crystal  symmetry  method  remark  E_f [eV per atom]  observed
In3O6Sc  R32  MACE-MPA-0 (machine-learned potential)  -  -2.20  -
Co2MoRh  P3m1  MS2  doubtful: it includes the strain energy of another functional's geometry  0.09  -
Al2IrLi  Fm-3m  SCAN  -  -0.91  -
AgCuGaInO4  P3m1  PBE  -  -1.12  -
Au2In  P63/mmc  SevenNet-l3i5 (machine-learned potential)  -  -0.13  -
LiInS2 (lithium thioindate)  P3m1  MACE-MPA-0 (machine-learned potential)  -  -0.86  -
CoMn2Ni  Pmmm  r2SCAN  doubtful: it includes the strain energy of another functional's geometry  0.02  -
Cl8InTa  P2  PET-OMAD-S (machine-learned potential)  doubtful: it includes the strain energy of another functional's geometry  -1.23  -
Al2BaO6Sn  R32  r2SCAN  doubtful: it includes the strain energy of another functional's geometry  -2.57  -
AgAlO8Te2  P2/c  r2SCAN+rVV10  doubtful: it includes the strain energy of another functional's geometry  -1.44  -
Al2BiP  R-3m  revPBE+D3(BJ)  -  -0.10  -
GeO4Sn  Cmmm  r2SCAN  -  -1.83  -
IrC  Pnma  PET-OMAD-S (machine-learned potential)  doubtful: it relaxed to a cell whose proportions differ from the given one's by over 8%  0.82  -
AgH4NaPd  P42/mmc  WC  doubtful: it includes the strain energy of another functional's geometry  -0.03  -
ScIn3Ga2P6  Cm  PET-OMAD-S+D3(BJ) (machine-learned potential)  -  -0.31  -
Ge3O8Si  C2/m  LDA  -  -2.25  -
NbTa  Pm-3m  MACE-MPA-0 (machine-learned potential)  -  0.00  -
Al6N5P  P3m1  LDA  doubtful: it includes the strain energy of another functional's geometry  -1.41  -
WMn  Cmmm  PW91  doubtful: it includes the strain energy of another functional's geometry  0.13  -
HgTe (mercury telluride)  P63/mmc  r2SCAN+D4  doubtful: it includes the strain energy of another functional's geometry  -0.02  HgTe (F-43m): formation enthalpy -33.89 kJ/mol
ReRh2Si2Y  Cmmm  PET-OMat-S (machine-learned potential)  -  -0.73  -
Ni6ZnAlC2  P4/mmm  revTPSS  doubtful: it includes the strain energy of another functional's geometry  -0.13  -
Ga3NSb2  Immm  rev-vdW-DF2  -  0.07  -
Au2GePSb  Amm2  PBE  doubtful: it includes the strain energy of another functional's geometry  0.21  -
Mo3Se3Te5W  P3m1  r2SCAN+rVV10  doubtful: it includes the strain energy of another functional's geometry  -0.38  -
AlIn7P8  P-6m2  PET-MAD-S 1.6 (machine-learned potential)  doubtful: it includes the strain energy of another functional's geometry  0.14  -
Na2ReCl6  Fm-3m  PET-OMat-S (machine-learned potential)  -  -1.28  -
PbPd2Y2  P4/mbm  r2SCAN  doubtful: it includes the strain energy of another functional's geometry  -0.91  -
CuO2Sn  P4mm  rev-vdW-DF2  -  -0.96  -
TaW4  Fmmm  PBEsol  -  -0.05  -
Br4SnSr  P4/nmm  LDA  doubtful: it includes the strain energy of another functional's geometry  -1.58  -
wurtzite GeSi  -  PBEsol  -  0.03  -